Computed values

[HSE06] LaAuS2 (Pmma): electron effective mass m* = 0.44 m_0
[TASK] tetragonal MoCs2OI5 (I4mm, #107) (remark: not the ground state; doubtful): electron effective mass m* = 1.79 m_0
[r2SCAN] CdBeZn2S4 (P3m1): electron effective mass m* = 0.23 m_0
[MS0] trigonal AlYScN3 (P-3m1, #164): electron effective mass m* = 0.32 m_0
[r2SCAN] monoclinic ordered K2Sn0.5Ge0.5SeTe (Pm, #6): electron effective mass m* = 0.37 m_0
[r2SCAN] orthorhombic PtCa2O4 (Cmmm, #65): electron effective mass m* = 1.28 m_0
[PBEsol] tetragonal SnHfS4 (I-4, #82): electron effective mass m* = 0.62 m_0
[r2SCAN+SOC] trigonal GaZnCsF6 (P312, #149): electron effective mass m* = 0.56 m_0
[PBEsol] monoclinic ordered Ba0.5Sr1.5MgP2 (Cm, #8): electron effective mass m* = 0.41 m_0
[LDA] LuTaO4 (I41/a) (remark: doubtful): electron effective mass m* = 2.12 m_0
[WC] trigonal Ga3Sc2YN6 (P-3m1, #164): electron effective mass m* = 0.27 m_0
[HSE06] KScTi2O6 (Imm2) (remark: doubtful): electron effective mass m* = 1.33 m_0
[N12] Pb2Mg2SeSTe2 (Pm) (remark: doubtful): electron effective mass m* = 0.29 m_0
[PBEsol] rhombohedral BiRb2CsF6 (R3, #146): electron effective mass m* = 1.54 m_0
[r2SCAN] orthorhombic ordered Mg0.5Zn0.5Se (Pmma, #51): electron effective mass m* = 0.16 m_0
[r2SCAN] trigonal IrNaS2 (P-3m1, #164): electron effective mass m* = 0.41 m_0
[PBEsol] rhombohedral ordered K0.5Li0.5NbO3 (R3, #146): electron effective mass m* = 0.99 m_0
[LDA] cubic RhMnTiSi (F-43m, #216) (remark: doubtful: the gap is so narrow that the bands may be inverted): electron effective mass m* = 0.56 m_0
[HLE16] rhombohedral YRb3I6 (R-3, #148) (remark: doubtful): electron effective mass m* = 8.22 m_0
[PBEsol] PbIn4P4Se (R3m): electron effective mass m* = 0.73 m_0
[PBEsol] trigonal Bi4S3OCl4 (P3m1, #156) (remark: doubtful): electron effective mass m* = 0.76 m_0
[r2SCAN] Sr2PbS4 (P21/m): electron effective mass m* = 0.48 m_0
[TASK] KB2AsO6 (R-3) (remark: doubtful): electron effective mass m* = 1.29 m_0
[LDA] rhombohedral Tl2CaO2 (R-3m, #166): electron effective mass m* = 1.63 m_0
[HSE06] trigonal Ga4In2P3As3 (P3m1, #156): electron effective mass m* = 0.08 m_0
[LDA] trigonal ZnLiKTe2 (P3m1, #156): electron effective mass m* = 0.11 m_0
[SG4] monoclinic ordered K0.5Na0.5GeH3 (Pm, #6): electron effective mass m* = 0.39 m_0
[r2SCAN] rhombohedral AuK2H (R-3m, #166) (remark: doubtful): electron effective mass m* = 0.45 m_0
[r2SCAN] monoclinic Pb6Se5Te (C2/m, #12) (remark: doubtful): electron effective mass m* = 0.15 m_0
[PBEsol] monoclinic Tl3TeCl (C2/m, #12): electron effective mass m* = 0.45 m_0
[r2SCAN] trigonal ordered PbZnS1.5Se0.5 (P3m1, #156): electron effective mass m* = 0.43 m_0
[r2SCAN] hexagonal GaIn2LuO6 (P-6m2, #187): electron effective mass m* = 0.24 m_0